First-principles data

Within r2SCAN, ScRuIrIn [Pmmm] is found to have an unscreened Drude plasma frequency ħω_p of 5.01 eV, a minimum unscreened plasma energy over polarizations of 4.77 eV, a lowest bulk plasmon energy of 12.58 eV, an α_s (opaque sample) of 48 %, a daylight transmittance of a 10 nm film of 25 % and a hyperbolic spectral bandwidth Δ(ħω) of 0.00 eV.

PdZr2S4 [Fd-3m] was studied in HSE06, where its calculated E_gap equals 0.0 eV.

Within r2SCAN, SrPd3As [P4/nmm] is found to have an orbital-resolved DOS at E_F for Sr 4d (eV⁻¹ per Sr atom) of 0.14, an orbital-resolved DOS at E_F for Pd 4d (eV⁻¹ per Pd atom) of 0.42, an orbital-resolved DOS at E_F for As 4s (eV⁻¹ per As atom) of 0.013 and an orbital-resolved DOS at E_F for As 4p (eV⁻¹ per As atom) of 0.69.

Within r2SCAN, CaYbFeN2 [C2/m] is found to have a N(E_F) with SOC of 1.14 per eV per atom.

Within r2SCAN, Zr3Mn [Cmcm] is found to have an ω_p of 2.29 eV, an rms Fermi velocity ⟨v_F²⟩^(1/2) of 1.98 ×10⁵ m/s, a figure of merit ρ_0λ of 20.2 ×10⁻¹⁶ Ω m², an ω_p,min of 1.66 eV, a Drude plasma energy (maximum over directions) of 3.19 eV and a resistivity–mean free path product along the best axis of 11.0 ×10⁻¹⁶ Ω m².

Within r2SCAN, CePd2Al2 [P4/nmm] is found to have an unscreened Drude plasma frequency ħω_p of 4.25 eV, a minimum unscreened plasma energy over polarizations of 2.63 eV, a localized surface plasmon resonance quality factor −ε_1/ε_2 at 633 nm of 0.72, an α_s (opaque sample) of 34 %, a daylight transmittance of a 10 nm film of 36 % and a mean interband ε″ (800–2500 nm) of 41.

Within r2SCAN+rVV10, K2SiP2 [Ibam] is found to have a B_0 of 29 GPa.

Na3GaBr4 [Cmmm] was studied in r2SCAN+rVV10, where its principal EFG component V_zz at the Ga site equals 0.22 ×10²¹ V/m², its (V_xx − V_yy)/V_zz at the Ga site equals 0.35, its Ga NQCC (absolute value) equals 0.928 MHz and its Ga NQR frequency ν_NQR (highest line) equals 0.473 MHz.